DFT results

ωB97X-D3(BJ) predicts that the gas-phase abstraction SiH(N(CH3)2)3 + NH2 → SiH(N(CH2)(CH3))(N(CH3)2)2 + NH3 has an interatomic distance R(N-H) of the newly created bond in the second product of 1.01 Å, a Mayer bond order (MBO) of the newly formed N–H bond in the second product of 1.00 and a Hirshfeld atomic charge of N in the second reaction product of -0.33 e.
DFT-r2SCAN predicts that a Ga atom (neighbours O at 1.81, 1.89 and 1.90 Å; H at 1.62 Å; nearest metal Zn at 3.05 Å; 1.62 Å from the defect) at an O vacancy holding one H (charge +1; as H on metal; the missing O was bonded to 2 Ga and 1 Zn; nearest metals Ga at 1.8 Å, Zn at 2.1 Å, Ga at 2.8 Å, Zn at 2.9 Å and Ga at 3.2 Å) in amorphous Ga-Zn oxide (Ga:Zn = 1:1) (remark: not checked against measurements; a learned potential made the glass; without the cell's charged background, about 0.2 eV higher per unit of positive charge; with the core hole its sign may differ) has an initial-state ΔBE(Ga 1s) vs. the Ga mean in the defect-free film of 0.57 eV and a Ga 1s binding energy shift in the initial-state approximation, relative to the same atom without the defect of 0.35 eV.
r²SCAN with HSE06 band edges gives the N_O defect in WO₃ (space group P2₁/c) (4e site, 2 × W at avg. 1.97 Å, most favorable growth limit for this defect, Δμ(N) = -1.03 eV, Δμ(O) = -2.3 eV vs. the elements) (remark: the defect may not keep this charge in a larger cell; not checked against measurements) an E_form at the VBM (q = +6) of -5.89 eV.
r²SCAN on r²SCAN+rVV10 geometries gives a C atom (bonded to 2 H, N and C; one of 4 alike) of intact adsorbed SiH2(NEt2)2 on amorphous Al₂O₃ surface with OH at an areal density of 7.2 nm⁻² (adsorbed at an areal density of 0.45/nm²) (remark: one small patch, and a learned potential made the glass; the surface is metastable, as it has a lower form) a ground-state partial charge on C from Bader analysis of 0.33 e, a Bader charge of C with the core hole (hole charge included) of -0.77 e, a Bader electron gain ΔN of the adsorbate in response to core ionization (overestimates the transferred charge) of 0.09 and a full span of initial-state C 1s XPS shifts within the set of like atoms (highest − lowest) of 0.15 eV.
DFT-r2SCAN gives a Ti atom (bonded to 1 O at 2.08 Å, 1 C at 2.10 Å and 4 Al at 2.73 to 3.08 Å; bonded to the added O; 1.8 Å into the electrode from the electrode's outer plane) at O on C's site (2.0 Å into the electrode from the electrode's outer plane) in a stack of amorphous HfO2 between Ti3AlC(001) electrodes (remark: one small model of the interface; the stack's own moments are left out) a Bader partial charge q of titanium (ground state) of 1.07 e.
DFT-r2SCAN predicts that an O atom (bonded to 3 In; 3.26 Å from the defect) at interstitial H (charge -1; as a hydroxyl; nearest metals Zn at 2.5 Å, In at 2.6 Å, In at 2.8 Å, In at 2.9 Å and In at 3.3 Å) in amorphous In-Ga-Zn-O (In:Ga:Zn = 10:1:1) (remark: not checked against measurements; a learned potential made the glass; it may ionize in a larger cell; metals trap two of the electrons, and in HSE06 such forms are almost never as stable as charge +1; without the cell's charged background, about 0.2 eV higher per unit of positive charge; with the core hole its sign may differ) has an initial-state ΔBE(O 1s) vs. the O mean in the defect-free film of -0.45 eV and an O 1s binding energy shift in the initial-state approximation, relative to the same atom without the defect of 0.14 eV.
DFT-r2SCAN gives an ordered alloy with Ca substituting for 1 of 16 Ru atoms in Ru (space group P6₃/mmc) (charge-neutral Ru₁₅Ca cell with P6̄m2 symmetry, under [0001] uniaxial tensile stress, remaining stresses zero) (remark: run without spin, though a magnetic state lies lower at the highest stress) a strain perpendicular to both the pulling direction and [21̄1̄0] at 1% axial extension of -0.2 %, a strain perpendicular to both the pulling direction and [21̄1̄0] at 2.5% axial extension of -0.6 %, a strain perpendicular to both the pulling direction and [21̄1̄0] at 5% axial extension of -1.1 %, a strain perpendicular to both the pulling direction and [21̄1̄0] at 7.5% axial extension of -1.5 %, a strain perpendicular to both the pulling direction and [21̄1̄0] at 10% axial extension of -2.0 % and a strain perpendicular to both the pulling direction and [21̄1̄0] at 12.5% axial extension of -2.4 %.
rev-vdW-DF2 gives the band of the antisymmetric N-H stretch of weakly hydrogen-bonded NH2 bonded to Si (2 modes per cell) at the reacting site after the step N-H* + HfCl4 → N-HfCl3* + HCl on α-cristobalite SiO₂(101) at a coverage of 4.9 NH₂ nm⁻² (A_cell = 1.6 nm²) (remark: such values missed their lab check in r2SCAN+rVV10; one of several forms of this termination; the product may have lower forms) an intensity-weighted centroid of the harmonic frequencies of 3475 1/cm.
PBEsol on HSE06 geometries predicts that S on O's site next to interstitial F in monoclinic HfO2 (space group P21/c) (charge 0, spin 1/2, on the O site with 3 Hf at a mean 2.08 Å, about C1 symmetry, nucleus: O with 3 Hf at 2.11 to 2.14 Å and 1 S at 2.24 Å, 2.24 Å from the atom with the most spin) (remark: this charge is never the stable one) has a ¹⁷O hyperfine coupling (A_xx + A_yy + A_zz)/3 of -68.9 MHz, a ¹⁷O anisotropic HFCC A_aniso (A∥ = A_iso + 2A_aniso) of -37.9 MHz, an e²qQ/h for ¹⁷O of -2.63 MHz and a net unpaired spin inside the atomic Voronoi polyhedron of 0.236 electrons.
DD-r²SCAN predicts that O on N's site in wurtzite AlN (space group P63mc) (net spin 0 μB at charge +1 and 1 μB at charge 0) (remark: one charge is never the lowest (negative U); from an extrapolated curve; such values missed their lab check) has a relaxation energy in charge state 0, from the equilibrium geometry of charge state +1 of 1.41 eV and an electron–phonon coupling strength (Huang–Rhys factor) in charge state 0, from the geometry of charge state +1 of 24.
PBEsol on HSE06 geometries predicts that Au on Ge's site in rutile GeO2 (space group P42/mnm) (charge 0, spin 1/2, about C2h symmetry, nucleus: O with 2 Ge at 1.86 Å and 1 Au at 1.98 Å, 1.98 Å from the atom with the most spin, mean of 2 alike) has a ¹⁷O hyperfine coupling (A_xx + A_yy + A_zz)/3 of -51.7 MHz, a ¹⁷O anisotropic HFCC A_aniso (A∥ = A_iso + 2A_aniso) of -7.85 MHz, an e²qQ/h for ¹⁷O of 9.48 MHz and a net unpaired spin inside the atomic Voronoi polyhedron of 0.049 electrons.
r²SCAN on r²SCAN+rVV10 geometries gives intact adsorbed pyridine on amorphous Ta₂O₅ surface with OH at an areal density of 4.7 nm⁻² (adsorbed at an areal density of 0.79/nm²) (remark: one small patch, and a learned potential made the glass; the surface is metastable, as it has a lower form) a change in the vacuum energy level from the adsorbate-free to the adsorbate-covered surface of -0.08 eV.